At the DD-RSH-CAM level, Rb₂AuBr in #166 (on the lattice of Rb2AuCl) shows a calculated VBM–CBM gap of 4.18 eV.

At the DD-RSH-CAM level, MgAgF3 in R-3 shows a calculated VBM–CBM gap of 7.58 eV.

At the HSE06 level, MoNiSn in #194 (on the lattice of NbNiSn) shows a calculated VBM–CBM gap of 0.00 eV.

At the LDA level, Cs2RbAlF6 in Fm-3m shows a calculated VBM–CBM gap of 6.55 eV.

At the HSE06 level, Mg3CdHgSeTe4 in Cm shows a calculated VBM–CBM gap of 1.88 eV.

At the M06-2X level, Ba₃TiSe₅ in #140 (on the lattice of Ba3SiSe5) shows a calculated VBM–CBM gap of 3.86 eV.

At the HSE06 level, InAlB₂N₄ in #6 (on the lattice of GaAlB2N4) shows a calculated VBM–CBM gap of 4.08 eV.

At the MS2 level, Ca₂Ni₃Sn in #166 shows a calculated VBM–CBM gap of 0.00 eV.